DFT results

At the r2SCAN meta-GGA level, Ir4RuSc5 in #123 shows an imaginary part of the interband dielectric function at 3 eV of 9.0 and an imaginary part of the interband dielectric function at 5 eV of 19.
According to HSE06 hybrid DFT, Li3NdHo2Se6 in C2/m (remark: 4f levels left out) has a computed bandgap energy of 2.29 eV.
At the r2SCAN+rVV10 level, CaTeSe2 in #123 shows a daylight transmission at 10 nm thickness of 69 %, a hyperbolic bandwidth of 0.00 eV and an avg. Im ε_inter for λ from 800 to 2500 nm of 5.0.
At the r2SCAN with spin–orbit coupling level, KAc2NpO6(O2) in P2/m shows a spin-orbit-induced spin splitting in the valence band of 0.00 meV, an α (VB spin splitting) of 0.00 eV Å, a conduction-band spin splitting of 0.00 meV and a coefficient α of the linear-in-k spin splitting in the conduction band of 0.00 eV Å.
At the r2SCAN meta-GGA level, IrNiTa in #194 shows an avg. Im ε_inter for λ from 800 to 2500 nm of 37.
At the r2SCAN meta-GGA level, RhNiLaSbAs in #129 shows an As-4s N(EF) per eV per As atom of 0.021 and an As-4p N(EF) per eV per As atom of 0.11.
According to r2SCAN+U shifted to the HSE06 gap, UTl2RbBr6 in #146 has a refractive index in the long-wavelength limit of 1.83, an electronic dielectric constant of 3.36, a refractive index n (λ = 589 nm) of 1.90, a birefringence Δn at long wavelengths of 0.019, a double refraction for 589 nm light of 0.021 and an Abbe number Vd of 16.
According to r2SCAN with spin–orbit coupling, ZrSc3Cs3S8 in #166 has a spin-orbit-induced spin splitting in the valence band of 0.00 meV, an α (VB spin splitting) of 0.00 eV Å, a conduction-band spin splitting of 0.00 meV and a coefficient α of the linear-in-k spin splitting in the conduction band of 0.00 eV Å.
At the r2SCAN meta-GGA level, Zr3CoS6 in #148 shows a magnetic moment per atom of 0.17 μB per atom.
According to r2SCAN meta-GGA, KNa3Cd4F12 in Im-3 has an occupation n_3p per K atom of 6.0, a barycentre of the filled part of the K 3p band referenced to the valence band edge Ev of -10.63 eV, an occupation n_4d per Cd atom of 9.9, a barycentre of the filled part of the Cd 4d band referenced to the valence band edge Ev of -4.99 eV, an occupation n_2p per F atom of 5.8 and a barycentre of the filled part of the F 2p band referenced to the valence band edge Ev of -1.89 eV.
According to r2SCAN meta-GGA, CuNi2Ba in #160 has a magnitude of CQ(Cu) of 37.7 MHz and a highest Cu NQR frequency of 18.8 MHz.
At the r2SCAN+rVV10 shifted to the HSE06 gap level, C8H13CuN5O7 in #2 shows a threshold energy for direct absorption of 1 per micrometer of 4.40 eV, a computed absorption onset relative to the band gap of 0.75 eV, a threshold energy for direct absorption of 10 per micrometer of 5.22 eV, an α_dir(589 nm) of 0.00 per μm and an ideal solar cell efficiency for a 0.5 μm thick absorber with direct absorption only of 0.1 %.
At the r2SCAN meta-GGA level, AlV2Ta in #123 shows a ⟨q_Bader⟩(Ta) of -0.35 e, a ⟨q_Bader⟩(V) of 0.23 e and a ⟨q_Bader⟩(Al) of -0.10 e.
At the r2SCAN meta-GGA level, Zn2MgBa3 in #123 shows a shear modulus G of 14.0 GPa, a Young modulus of 34.2 GPa, a lateral contraction ratio ν of 0.22, a calculated density of 4.31 g/cm^3, a bulk modulus of 20.3 GPa and a universal anisotropy index A^U of 0.40.
According to r2SCAN meta-GGA, In5RhPa in #123 has a formation energy from the elements of -0.40 eV per atom.
According to r2SCAN meta-GGA, La2GeS5 in Pbam has a ⟨q_Bader⟩(La) of 1.91 e, a ⟨q_Bader⟩(Ge) of 1.32 e and a ⟨q_Bader⟩(S) of -1.03 e.